First-principles data

Compound, Space group, Case, Functional, Remark, Defect formation energy [eV]
ordered InP0.5Sb0.5, #46, "neutral In vacancy defect (next to 1 P and 3 Sb), relative to the pure elements, supercell of 32 atoms", PBEsol, -, 1.79
Sc2Bi2Sb2Te9, -, "neutral Te vacancy (site 3 of 9) in a sheet, 30-atom cell, from the pure elements", LDA, doubtful: it includes the strain energy of another functional's geometry, 1.97
barium sulfate (BaSO4), #62, "neutral O vacancy defect (site 2 of 3), relative to the pure elements, supercell of 48 atoms", MACE-MPA-0+D3(BJ) (machine-learned potential), -, 2.97
Cl2 Cu3 H6 O6 Zn1, #164, "neutral H vacancy defect, relative to the pure elements, supercell of 36 atoms", SevenNet-0 (machine-learned potential), -, 1.77
N1 Sc1 Sn1 Ti1, #164, "neutral antisite Sn on the Ti sublattice, relative to the pure elements, supercell of 32 atoms", PBEsol, -, 4.82
Ti5TaIr2, P-4m2, "neutral Ti vacancy (site 2 of 2), 32-atom cell, from the pure elements", PBEsol, -, 2.69
ordered In0.75Ga0.25P0.75As0.25, #156, "neutral As vacancy defect, relative to the pure elements, supercell of 32 atoms", MS0, doubtful: it includes the strain energy of another functional's geometry, 2.31
ordered PbSnS1.5Te0.5, #2, "neutral S vacancy defect (next to 2 Pb and 4 Sn), relative to the pure elements, supercell of 32 atoms", PBEsol, -, 2.06
Ba2 Cu1 Ga3 Ge4, #115, "neutral interstitial H atom, relative to the pure elements, supercell of 30 atoms", HSE06, doubtful: it includes the strain energy of another functional's geometry, 0.28
Hf6 N1 S1, #163, "neutral N vacancy defect, relative to the pure elements, supercell of 32 atoms", PBEsol, -, 3.94
InAl5N3As3, Cm, "neutral As vacancy (site 1 of 3), 36-atom cell, from the pure elements", r2SCAN+D3(BJ), doubtful: it includes the strain energy of another functional's geometry, 2.35
Au1 In4 Pd1, #123, "neutral antisite Au on the Pd sublattice, relative to the pure elements, supercell of 24 atoms", PBEsol, -, 0.55